Computed values

We ran PBEsol on Ta₄Co₇Cu in C2/m and found that its energy of formation is -0.2 eV/atom.
When PtNi₂ in P-3m1 is calculated with SevenNet-l3i5 (machine-learned potential), the energy of formation is 0.0 eV/atom.
When SrAl2TiO6 in R32 is calculated with SevenNet-0 (machine-learned potential), the energy of formation is -2.8 eV/atom.
We ran PET-OMat-S (machine-learned potential) on Hf₂ZrTi₂N₅ in Cm and found that its energy of formation is -1.8 eV/atom.
We ran r2SCAN on GeHf₂N₄ in Pm (remark: doubtful: it includes the strain energy of another functional's geometry) and found that its energy of formation is -1.1 eV/atom.
When L12 LaSn₃ in Pm-3m is calculated with MACE-MPA-0 (machine-learned potential), the energy of formation is -0.6 eV/atom. In experiments on LaSn3 (Pm-3m), the formation enthalpy is -253 kJ/mol, or -0.655 eV/atom (AuCu3 type, 298 K, calorimetry).
When Tl5MnF9 in Pmc21 is calculated with PBE+U, the energy of formation is -2.3 eV/atom.
When PdIr₃Ge₄ in Pm is calculated with PET-OMat-S (machine-learned potential), the energy of formation is -0.4 eV/atom.
We ran PBEsol on BaCaHf₂O₆ in P4/mmm and found that its energy of formation is -3.4 eV/atom.
When Na₅LiS₆ in Amm2 is calculated with LDA (remark: doubtful: it includes the strain energy of another functional's geometry), the energy of formation is -0.9 eV/atom.
We ran PBE on Ba₂ScNbO₆ in Pmm2 and found that its energy of formation is -3.1 eV/atom.
When Ag₄SnSe₂S₂ in P-42₁m is calculated with SevenNet-0 (machine-learned potential), the energy of formation is -0.1 eV/atom.
We ran PBEsol on Ru₂Ni₆GeSi₃ in Pm and found that its energy of formation is -0.5 eV/atom.
We ran PBEsol on CoNiTe₂ in R-3m and found that its energy of formation is 0.0 eV/atom.
When TaMn₂IrCo₂ in Pmma is calculated with PBE, the energy of formation is -0.1 eV/atom.
When Pb3SiGe4 in P3m1 is calculated with PBE, the energy of formation is 0.2 eV/atom.
We ran PET-OMat-S (machine-learned potential) on Ta₂Re₂SeTe₇ in P3m1 (remark: doubtful: it includes the strain energy of another functional's geometry) and found that its energy of formation is -0.1 eV/atom.
We ran PBE on GaAlP₂ in P3m1 and found that its energy of formation is -0.5 eV/atom.
We ran PBEsol on Ge₂SbScTe₅ in P3m1 (remark: doubtful: it includes the strain energy of another functional's geometry) and found that its energy of formation is -0.4 eV/atom.
We ran PBEsol on SnMgSeTe in R3m and found that its energy of formation is -0.7 eV/atom.
We ran PBE on MgCdZnS3 in P3m1 (remark: doubtful: it includes the strain energy of another functional's geometry) and found that its energy of formation is -0.8 eV/atom.
We ran PBE on SiSn in P6₃/mmc and found that its energy of formation is 0.4 eV/atom.
We ran PBEsol on TiTaGe₂Si₂ in F222 and found that its energy of formation is -0.5 eV/atom.
We ran PBE on Sr₂HfRuO₆ in P4/mmm and found that its energy of formation is -2.6 eV/atom.
We ran PBE on PtSTe in Cm and found that its energy of formation is -0.2 eV/atom.
When TiSnO₄ in Pnc2 is calculated with revPBE (remark: doubtful: it includes the strain energy of another functional's geometry), the energy of formation is -2.1 eV/atom.
We ran PET-OMat-S (machine-learned potential) on AlWCo₄ in F-43m and found that its energy of formation is -0.1 eV/atom.
We ran r²SCAN+rVV10 on Cd3MnS4 in Pmm2 (remark: doubtful: it includes the strain energy of another functional's geometry) and found that its energy of formation is -0.9 eV/atom.
We ran PBEsol on Ta2Nb5C7 in C2/m (C2/m order with 48% unlike pairs) and found that its energy of formation is -0.7 eV/atom.
We ran MACE-MPA-0 (machine-learned potential) on YAl₂N₃ in P-3m1 and found that its energy of formation is -1.2 eV/atom.
When SrGeCO in P3m1 is calculated with MACE-MPA-0 (machine-learned potential), the energy of formation is -0.1 eV/atom.
We ran PBEsol on Zr3Nb3SnSb in R3 and found that its energy of formation is -0.3 eV/atom.